r²SCAN+D3(BJ)-ATM+SOC predicts that VMo4Si10 (I4/mmm) has a density of states within about 0.4 eV of the Fermi level of 0.196 states/eV per atom.
vdW-DF-cx gives Zr2SeTe3 (Pm) a density of states within about 0.4 eV of the Fermi level of 0.266 states/eV per atom.
r2SCAN meta-GGA gives MnRuBi2P2 (Pm) a density of states within about 0.4 eV of the Fermi level of 0.372 states/eV per atom, a spin polarisation near the Fermi level of 0.59 % and a largest spin moment on one atom of 3.407 μB.
DFT (PBEsol) predicts that the (311) surface of W (Pm-3n) (3.6 Å film) has a calculated band gap of 0.00 eV. Measurements on bulk W (β, Pm-3n) find a band gap of 0 eV (a metal, no gap).
HSE06 hybrid DFT predicts that a thin (101)-oriented layer of Sc3CuAl2 (≈12-Å-thick layer, film plane {310} in the underlying cubic frame, outermost Al exchanged for Mg) has a calculated band gap of 0.00 eV.
DFT (PBEsol) gives a KPtF6(11-20) slab (R-3, no. 148) (3.7-Å-thick slab) a calculated band gap of 0.00 eV.
DFT (PBEsol) predicts that a neutral Pt_i center in CaPt2B2C (I4/mmm, no. 139) (30-site supercell, all Δμ = 0 relative to the elemental phases) has a defect formation energy of 2.87 eV.
r²SCAN+SOC gives a neutral Ge vacancy (site 3 of 11) in Ge11Si (Pm) (48-atom cell, Si-rich) (remark: doubtful: it includes the strain energy of another functional's geometry) a defect formation energy of 2.82 eV.
r2SCAN meta-GGA predicts that a Ta_Zr center in ZrAg2 (I4/mmm, no. 139) (substituted fraction x = 1/9) has a density of states within about 0.4 eV of the Fermi level of 0.510 states/eV per atom.
DFT (PBEsol) predicts that a WAs(110) slab (I41md, no. 109) (3.5-Å-thick slab) has a work function of 4.54 eV.
PBEsol+SOC gives a thin (110)-oriented layer of Y8RuCu2 (slab thickness of about 10 Å, surface indexed in the ordered cell) a work function of 3.03 eV.
HSE06 hybrid DFT predicts that Mg2AgInSe4 (Cm) has a calculated widest gap near the Fermi level of 1.154 eV and a calculated gap between filled and empty levels of 1.154 eV.
DFT (PBEsol) gives PtAgF6 (P-31c, no. 163) a density of states within about 0.4 eV of the Fermi level of 0.790 states/eV per atom, a shear modulus (Hill average) of 6.79 GPa, a Young's modulus (Hill average) of 18.95 GPa, an elastic constant C11 of 41.65 GPa, an elastic constant C12 of 20.08 GPa and an elastic constant C13 of 25.29 GPa.
HSE06 hybrid DFT predicts that ZrS2 (P21/m, no. 11) has a calculated smallest direct gap of 2.104 eV.
r2SCAN meta-GGA predicts that the (100) surface of Ag4Cu (Cmcm) (4.0 Å film) has a work function of 4.45 eV.
r²SCAN+D3(BJ)-ATM gives a neutral V_Ga center in CsGaSe2 (C2/c, no. 15) (32-site supercell, all Δμ = 0 relative to the elemental phases) (remark: doubtful: it includes the strain energy of another functional's geometry) a defect formation energy of 3.93 eV.
r2SCAN meta-GGA predicts that C substituting for B in Mg2Sc2Ir4B (I4/mmm) (1 in 4) has a lattice constant a of 6.004 Å, a lattice constant c of 7.553 Å, a mean distance from the doped site to its 6 nearest neighbours of 2.091 Å and a change in volume per atom of -0.249 %.
r2SCAN meta-GGA gives a La2AgCu(110) slab (P4/mmm, no. 123) (7.9-Å-thick slab) a mean distance to the nearest neighbour of 3.087 Å, a distance between the film's outermost nuclei of 5.256 Å and a shortest distance between two atoms of 2.934 Å.
HSE06+D3(BJ) gives a neutral In vacancy (site 2 of 7) in In7GaSe4S4 (P1) (32-atom cell) (remark: doubtful) a net spin moment of the cell of 0.999 μB.
vdW-DF2 gives Y3Ru2Ni (P4/mmm) a calculated band gap of 0.00 eV.
DFT (PBEsol) predicts that a neutral V_Ru center in Hf2RuSi2 (C2/m, no. 12) (30-site supercell, all Δμ = 0 relative to the elemental phases) has a defect formation energy of 2.18 eV.
DFT-LDA gives a SrIrGaO6(11-20) slab (P312, no. 149) (7.7-Å-thick slab) a density of states within about 0.2 eV of the Fermi level of 0.460 states/eV per atom.
DFT-LDA gives an InCrO2(11-20) slab (R-3m, no. 166) (6.0-Å-thick slab) (remark: doubtful: it includes the strain energy of another functional's geometry) a surface energy of 1.65 J/m².
HSE06+D3 predicts that a nanosheet of GaCl (C2/m, no. 12) (1-layer-thick film) has an electron affinity of 3.57 eV.
DFT (PBEsol) gives a neutral Al_i center in BaPtAl6 (P4/mmm, no. 123) (supercell of 32 atoms) a density of states within about 0.4 eV of the Fermi level of 0.315 states/eV per atom.
r²SCAN+SOC predicts that a TiGeO4(100) slab (I-4m2, no. 119) (5.6-Å-thick slab) has an ionization potential of 7.01 eV.
r²SCAN+D3(BJ) gives PbZnS2 (P3m1) a lattice constant a of 3.863 Å and a lattice constant c of 15.21 Å.
r2SCAN meta-GGA predicts that a Se_P center in CaRuFeP2 (I-4m2, no. 119) (substituted fraction x = 1/10) has a lattice constant a of 3.928 Å, a lattice constant c of 10.19 Å, a mean distance from the doped site to its 4 nearest neighbours of 2.369 Å and a change in volume per atom of 2.838 %.
DFT-LDA predicts that a Zr2RhAu6(001) slab (C2/m, no. 12) (12.5-Å-thick slab) (remark: doubtful: it includes the strain energy of another functional's geometry) has a surface energy of 1.96 J/m².
HSE06 hybrid DFT gives an AuCu(11-20) slab (R-3m, no. 166) (12.7-Å-thick slab) a work function of 4.56 eV.
HSE06 hybrid DFT predicts that a MgPb3SnS5(11-20) slab (R3m, no. 160) (6.1-Å-thick slab) has a calculated smallest direct gap of 1.142 eV.
r2SCAN meta-GGA gives an Au_Cu center in NiCu2Al3 (P4/mmm, no. 123) (substituted fraction x = 1/8) a density of states within about 0.4 eV of the Fermi level of 0.220 states/eV per atom.